First-principles data

(110)-oriented CoIrHfSc surface (space group F-43m, cubic), 4.5 Å thick film by PBEsol -> surface energy 1.81 J/m²
(100)-oriented NbZrHf2N4 surface (space group I-4m2, tetragonal), 11.2 Å thick film by HSE06 -> calculated band gap 0.00 eV
SnNbTiHf, (110) film, thickness ≈ 12 Å, Al substituted for the outermost Sn by HSE06 -> work function 4.41 eV
CoRhP (space group P4/nmm, tetragonal) by SevenNet-l3i5 (machine-learned potential) -> volume 12.1 Å³ per atom
Co9WTa2, (0001) film, slab thickness ca. 12 Å, Miller indices {111} in the underlying cubic lattice, Ru substitution at the outermost Co positions by PBEsol -> work function 5.31 eV
Na2Li2PbSb2 (space group R-3m) by PET-MAD-S 1.6+D3(BJ) (machine-learned potential) (remark: without LO-TO splitting) -> highest zone-center phonon 298 cm⁻¹
Cr2PbK2O8 (space group R-3m, rhombohedral), neutral Vac_O center (site 2 of 2), pure-element reservoirs, 26-atom supercell by r2SCAN+rVV10 -> formation energy 3.21 eV
Si2Te, neutral Vac_Si center (next to 2 Si and 2 Te) in a sheet, 24-site supercell by WC (remark: doubtful) -> work function 3.95 eV
Pd12La3Ca (space group P4/mmm, tetragonal), neutral B_i center, 32-site supercell by r2SCAN -> density of states within about 0.4 eV of the Fermi level 0.280 states/eV per atom
RuS (space group P4/nmm, tetragonal) by r2SCAN+D3(BJ) -> lattice constant a 3.868 Å, lattice constant c 4.767 Å, density 6.201 g/cm³, mean distance to the nearest neighbour 2.286 Å, mean spacing of the layers 4.767 Å
Sn2Ge3C (space group Cm, monoclinic), neutral Vac_C center, pure-element reservoirs, 30-atom supercell by r2SCAN -> formation energy -1.36 eV
(100)-oriented CaRb2Cl2I2 surface (space group I4/mmm, tetragonal), 8.0 Å thick film by r2SCAN -> electron affinity 1.27 eV
NiCs2Cl5 (space group I4mm, tetragonal) by r2SCAN -> elastic Debye temperature 143.2 K
(001)-oriented CuAg6Au5 surface (space group Immm, orthorhombic), 12.0 Å thick film by vdW-DF2 (remark: doubtful: it includes the strain energy of another functional's geometry) -> surface energy 0.46 J/m²
CuBSSe (space group I212121, orthorhombic), Al_B center, 1 of 10 replaced by HSE06 (remark: doubtful: it includes the strain energy of another functional's geometry) -> substitution energy -1.74 eV
Rh2MoTi3 (space group P-3m1, trigonal) by PBEsol -> lowest optical phonon at the zone centre (negative if imaginary) 100.5 cm⁻¹
GaCu2Mn (space group Fm-3m, cubic) by SevenNet-l3i5 (machine-learned potential) -> elastic constant C11 110.7 GPa, elastic constant C12 114.2 GPa, elastic constant C44 56.32 GPa
TiCo2Al5 (space group P2/m) by r2SCAN -> volume 13.7 Å³ per atom
SiO2 (space group C2/c, monoclinic), vanadium substituting for silicon (site 1 of 2), dopant: V, 16.7% by HSE06 -> lattice constant a 14.26 Å, lattice constant b 5.015 Å, lattice constant c 9.147 Å, mean distance from the doped site to its 4 nearest neighbours 1.762 Å, change in volume per atom 3.911 %
Ba2Ag2ZnO2Se2 (space group I4/mmm) by SevenNet-l3i5 (machine-learned potential) -> volume 20.7 Å³ per atom
CuC4NH3I (space group P-1, triclinic) by MACE-MPA-0+D3(BJ) (machine-learned potential) -> shear modulus (Hill average) 6.41 GPa, Young's modulus (Hill average) 17.31 GPa, Poisson's ratio (Hill average) 0.351
ScCu2Al (space group Fm-3m), Ti substituting for Sc, 1 in 8 by PBEsol -> density of states within about 0.4 eV of the Fermi level 0.372 states/eV per atom
CrLiCs2Br6 (space group P-3m1, trigonal) by r2SCAN-L -> largest spin moment on one atom 2.908 μB
USeO5 (space group P21/m, monoclinic) by HSE06+D3(BJ) -> calculated widest gap near the Fermi level 3.798 eV, calculated gap between filled and empty levels 3.798 eV
LaMnRuP2 (space group I-4m2) by PBEsol -> elastic constant C33 110.2 GPa, elastic constant C44 89.04 GPa, Poisson's ratio (Hill average) 0.237, longitudinal speed of sound in a polycrystal 5.566 km/s, transverse speed of sound in a polycrystal 3.267 km/s, elastic Debye temperature 426.5 K
SnSrS2 (space group P21/m, monoclinic) by HSE06 -> calculated band gap 0.91 eV
GaBPSb (space group P3m1), neutral Sb vacancy, 36-atom cell, from the pure elements by LDA (remark: doubtful: it includes the strain energy of another functional's geometry) -> formation energy 4.11 eV
Ti2GaGe3 (space group Amm2), neutral Ti vacancy (site 1 of 2), 54-atom cell by r2SCAN -> mean outward shift of the defect site's first shell of neighbours -0.068 Å, largest shift of a host atom 0.123 Å
Al12V (space group Im-3, cubic), Hg_Al center, 1 of 24 replaced by PBEsol -> density of states within about 0.4 eV of the Fermi level 0.549 states/eV per atom
Sb3Te2 (space group R-3m, rhombohedral), neutral Vac_Te center, Te-rich environment, 65 atoms per supercell by MACE-MPA-0 (machine-learned potential) (remark: doubtful: it relaxed to a cell whose proportions differ from the given one's by over 8%) -> formation energy 0.86 eV
(311)-oriented Rh3Ru surface (space group Pm-3m, cubic), 9.1 Å thick film by r2SCAN -> work function 4.79 eV
BiNa2Cs (space group P-3m1, trigonal) by HSE06 -> lattice constant a 5.607 Å, lattice constant c 11.75 Å, density 4.026 g/cm³, mean distance to the nearest neighbour 3.359 Å, shortest distance between two atoms 3.211 Å